DFT results

## w-aluminum nitride, zirconium-on-aluminum substitution, charge 0, spin 1/2, about Cs symmetry, nucleus: Al with 4 N at 1.85 to 1.90 Å, 3.25 Å from the atom with the most spin, mean of 2 alike
DFT-HSE06 results
remark: the isotropic part lacks core polarization
isotropic ²⁷Al hyperfine coupling a: 5.31 MHz
axial ²⁷Al hyperfine coupling b (A∥ = a + 2b): 0.73 MHz

## alpha-Al2O3 (R-3c), Ta on Al's site, charge +1, spin 1/2, about C1 symmetry, nucleus: Al with 6 O at 1.84 to 1.98 Å, 3.29 Å from the atom with the most spin
DFT-HSE06 results
remark: the isotropic part lacks core polarization
isotropic ²⁷Al hyperfine coupling a: 22.3 MHz
axial ²⁷Al hyperfine coupling b (A∥ = a + 2b): 1.33 MHz